DFT results

We ran r2SCAN on S at an interstitial site (S_i) in orthorhombic Pd2Te (Pnma) and found that its volume that one added S atom takes up is 27.2 Å³ and its change of the cell's net moment with one S atom added is 0.00 μB.